Within r2SCAN+rVV10, Al0.75Sc0.25N in the NaCl (B1) structure with 6.25% germanium on the metal sites and compensating metal vacancies on 2.08% of them (fully relaxed Al32Sc12Ge3N48 supercell, one special quasi-random structure) (remark: not checked against measurements) is found to have a lattice constant a of 4.178 Å.
RhF* -> Rh* + F* on RhAl(110) terminated by both Al and Rh was studied in rev-vdW-DF2 (remark: this method puts whole depositions too far uphill), where its reaction energy (each species adsorbed separately) equals -0.54 eV.
the aqueous conversion of [Ga(CH3S)(H2O)5]²⁺ (octahedral, singlet, ligand bound by 1 thiol S) to [Ga(CH3S)(H2O)4]²⁺ (trigonal bipyramidal, singlet, ligand bound by 1 thiol S) (balanced by liquid water; ligand, in any protonation state: methanethiolate) was studied in PBE0-D3(BJ)/SMD//B3LYP-D4 with no outer waters (remark: not checked against measurements), where its standard Gibbs energy change at 25 °C equals 13.9 kJ/mol.
A Cu monovacancy in CuAl (space group C2/m) (Wyckoff multiplicity 2, site symmetry 2/m, β = 125°) was studied in RPBE + dilute-defect thermodynamics with r2SCAN vibrations (remark: the same calculation in r2SCAN missed its lab check on diffusion in compounds), where its log10 of the equilibrium concentration per lattice site at 400 °C (stoichiometric crystal) equals -5.3, its log10 of the equilibrium concentration per lattice site at 400 °C (0.2 at.% excess Al) equals -5.0 and its log10 of the equilibrium concentration per lattice site at 400 °C (0.2 at.% excess Cu) equals -5.6.
Within r2SCAN+rVV10//rev-vdW-DF2, the reaction TaCp(CO)4* + H* → Ta(CO)4* + CpH* on Si-terminated TaSi2(10-12) (remark: this method puts whole depositions too far uphill; the surface itself rearranges) is found to have a reaction energy (each species adsorbed separately) of -0.72 eV.
Within PBE0-D3(BJ), gaseous Hf(MeCp)(OH)3 is found to have a shortest Hf-C distance (centre to ligand) of 2.506 Å, a longest Hf-C distance (centre to ligand) of 2.547 Å, a shortest Hf-O distance (centre to ligand) of 1.934 Å, a longest Hf-O distance (centre to ligand) of 1.963 Å, an intrinsic atomic orbital charge on the central Hf of 1.56 e and a Bader charge on the central Hf of 2.58 e.
a pair of neutral Cl and Tc atoms in vacuum (lowest-lying state found, rV(r)/(Z_1Z_2) in atomic units) was studied in scalar-relativistic r2SCAN (remark: not checked against measurements; r2SCAN's free Tc atom has a configuration that isn't the lowest in CCSD(T)), where its screening function (0.9 Å apart) equals 0.0152, its screening function (1 Å apart) equals 0.0104, its screening function (1.1 Å apart) equals 0.00721, its screening function (1.2 Å apart) equals 0.00497, its screening function (1.3 Å apart) equals 0.00336 and its screening function (1.4 Å apart) equals 0.00219.
Within r2SCAN+rVV10, non-polar orthorhombic (Pbcn) Hf0.5Zr0.5O2 with Pb on 3.12% of the cation sites and compensating vacancies on 1.56% of the O sites (stress-free, one quasi-random Zr16Hf15PbO63 cell) (remark: not checked against measurements) is found to have an energy relative to the polar Pca21 phase of 93.7 meV per formula unit.
H interstitial in amorphous In-Ga-Zn-O (In:Ga:Zn = 2:1:3) (162-atom supercell, sample 5) was studied in HSE06 (remark: a learned potential made the glass; the activation energy is too high, to judge by measurements), where its long-range migration barrier from the deepest site (charge +1) equals 1.52 eV.
Within PBEsol, randomly placed O atoms on N sites in HfN (space group Fm-3m) (2.9 per 100 lattice sites, or 6% of the N sites) is found to have a density of 14.1 g/cm³ and a volume change from the perfect crystal with as many sites (uncertain by 0.5 points or more) of 0.0 %.
Within r2SCAN, a Zn atom (bonded to 4 O; 2.63 Å from the defect) at interstitial H (charge -1; as a hydroxyl; nearest metals Zn at 2.4 Å, Zn at 2.4 Å, Zn at 2.6 Å, Zn at 2.6 Å and Zn at 3.3 Å) in gallium zinc oxide (amorphous, 1 Ga per 5 Zn) (remark: not checked against measurements; a learned potential made the glass; it may ionize in a larger cell; metals trap two of the electrons, and in HSE06 such forms are almost never as stable as charge +1; includes a lasting rearrangement of the glass; without the cell's charged background, about 0.2 eV higher per unit of positive charge; with the core hole its sign may differ) is found to have an initial-state Zn 1s binding-energy shift (relative to its element's mean in the defect-free film) of -0.01 eV and an initial-state Zn 1s binding-energy shift (relative to the same atom without the defect) of 0.10 eV.
Within RPBE//rev-vdW-DF2, Co(CH2CHCH)(a) → Co(a) + CH2CHCH(a) on the (0001) face of cobalt (remark: the saddle has no imaginary mode on a rigid slab) is found to have an activation barrier from the adsorbed reactant of 0.10 eV.
Within PBEsol, decohesion at a (110) layer of germanium atoms substituting for iron in iron (Fe) (space group Im-3m) (Ge areal density 4.55 nm⁻², i.e. 1 per 4 in-plane primitive cells, uncharged cell, interlayer spacing 1.97 Å at the cut) (remark: this method missed its lab check) is found to have a change in the relaxed work of separation per Ge atom (its segregation energy from the crystal to the new surface, negative if it embrittles) of -1.34 eV and a relative change in the relaxed work of separation (from the pure crystal's) of -16.6 %.
Within DLPNO-CCSD(T)/CBS//B3LYP-D4 plus ωB97M-V/SMD solvation, the aqueous reaction HF + Ti(OH)3(NHTi(OH)3) → Ti(OH)3(NH2) + TiF(OH)3 (undissociated molecules at 1 mol/L in pure water, no explicit solvent) (remark: checked against only a few measurements; the continuum hydrates HF too weakly) is found to have a Gibbs energy of reaction at 25 °C of -113.6 kJ/mol.
Within LAK on r2SCAN geometries, an In atom (neighbours O at 2.03, 2.08, 2.09, 2.25 and 2.49 Å; nearest metal Ga at 3.23 Å; 4.23 Å from the defect) at an O vacancy (charge +1; the missing O was bonded to 1 In, 2 Ga and 1 Zn; nearest metals Ga at 1.8 Å, Zn at 2.1 Å, In at 2.3 Å, Ga at 2.3 Å and Ga at 3.4 Å) in amorphous InGaZnO4 (remark: a learned potential made the glass; it may ionize in a larger cell; this form is never the stable one in HSE06) is found to have a net s spin on the atom (in its PAW sphere) of 0.008 electrons, a net p spin on the atom (in its PAW sphere) of 0.004 electrons and a net d spin on the atom (in its PAW sphere) of 0.000 electrons.
thermal ALD of CoSi on Co/Si-terminated CoSi(100) using CoH(PF3)4 and then SiH2I2 (doses: 10 Pa for 2 s then 100 Pa for 10 s, with 5 s purges) was studied in a mean-field microkinetic model on rev-vdW-DF2 (worse than guessing on published processes) (remark: this model missed its lab check; growth from the precursor alone may be false; no growth of CoSi, with solid SiP favoured; that may be false, as this functional puts deposition too far uphill), where its net Co growth per cycle (100 °C) equals 0.00 atoms/nm², its net Si growth per cycle (100 °C) equals 0.00 atoms/nm², its net Co growth per cycle (200 °C) equals 0.00 atoms/nm² and its net Si growth per cycle (200 °C) equals 0.00 atoms/nm².
An In monovacancy in bixbyite indium oxide (space group Ia-3) (at the In site with 6 O neighbors (average distance 2.19 Å), spin moment 2 μB in the +1 charge state and 1 μB in the 0 charge state) was studied in HISS (remark: the same atoms are lower as another defect; such values missed their lab check), where its relaxation energy (charge +1, from the geometry of charge 0) equals 1.20 eV, its Huang Rhys factor (charge +1, from the geometry of charge 0) equals 37, its effective phonon energy (charge +1, along the +1/0 configuration coordinate) equals 28 meV, its relaxation energy (charge 0, from the geometry of charge +1) equals 1.27 eV, its Huang Rhys factor (charge 0, from the geometry of charge +1) equals 36 and its effective phonon energy (charge 0, along the +1/0 configuration coordinate) equals 32 meV.
the gas-phase reaction AlI3 + HF → AlFI2 + HI was studied in PBE0-D3(BJ), where its magnitude of the transition state's imaginary frequency equals 657 cm-1, its F-H distance in the transition state (breaking bond) equals 1.310 Å, its Al-I distance in the transition state (breaking bond) equals 2.740 Å, its I-H distance in the transition state (forming bond) equals 1.800 Å and its Al-F distance in the transition state (forming bond) equals 1.764 Å.
Within rev-vdW-DF2, gaseous C2H10BN (SMILES [BH3-][NH+](C)C) (from the crystal with space group P21/c, 4 formula units per primitive cell) is found to have a dipole moment of 5.14 D, a lowest harmonic wavenumber of 181 cm-1 and a mean B-N bond length of 1.632 Å.
Within PBE0-D3(BJ), gaseous Zr(OSiMe3)4 is found to have a dipole moment of 0.59 D, a HOMO energy of -7.83 eV, a calculated HOMO-LUMO gap of 7.35 eV, a zero-point energy of 1207.9 kJ/mol, a standard entropy at 298 K of 981 J/(mol K) and a harmonic wavenumber of the strongest infrared band of 947 cm-1.
the BBB adsorbate on Rh(111) was studied in r2SCAN+rVV10//rev-vdW-DF2 (remark: the same calculation in rev-vdW-DF2 missed its lab check; the slab's lower magnetic state isn't used), where its formation energy (against BH3(g) and H2(g)) equals -4.20 eV.
boron interstitial impurity at the Σ3 (112)[1-10] symmetric tilt grain boundary of CsCl-type NiAl (1 solute atom per 0.80 nm²) was studied in r2SCAN (remark: not checked against measurements), where its segregation energy from an interstitial site in bulk NiAl (negative if bound) (most stable site) equals -1.83 eV.
Within harmonic transition-state theory on r2SCAN+rVV10//rev-vdW-DF2, Ni(CH2CHCH2)(CH2CCH2)(a) → Ni(CH2CHCH2)(a) + CH2CCH2(a) at the Si-terminated NiSi2(111) surface (remark: the same calculation in rev-vdW-DF2 missed its lab check on barriers) is found to have a log10 of the forward rate constant in s⁻¹ (200 °C) of 5.9, a log10 of the forward rate constant in s⁻¹ (300 °C) of 7.2, a log10 of the forward rate constant in s⁻¹ (400 °C) of 8.1 and a log10 of the backward rate constant in s⁻¹ (300 °C, per site at unit coverages) of 1.2.
Within r2SCAN molecular dynamics, one impact of a neutral 5 eV O atom on bare monoclinic HfO2(-111) slab (incident along the normal, aimed at a point 0.1 Å from the highest Hf atom, on a line that passes 1.69 Å from O at the top and 0.10 Å from Hf 0.9 Å below the top, slab at 0 K) (remark: not checked against measurements; one trajectory, not a mean) is found to have an exit angle of the reflected O (from the normal) of 57 degrees and a scattering angle of the reflected O (from its incident direction) of 123 degrees.